PBEsol ΔSCF on r2SCAN+rVV10 geometries predicts that a surface Al atom (bonded to 6 Al, and to N of the adsorbate; 0.6 Å above the adsorbate-free surface's top heavy atom; one of 2 alike) beside intact adsorbed Hf(NEtMe)4 on bare Al(111) (coverage 0.69 per nm²) (remark: its lab check passed, but had no case like this) has an Al 2p3/2 core-level binding energy (CLBE, Fermi-level reference, aligned to one measured peak) of 73.01 eV and a binding energy offset of the aluminum 2p3/2 photoemission peak from the substrate's own peak of 0.36 eV.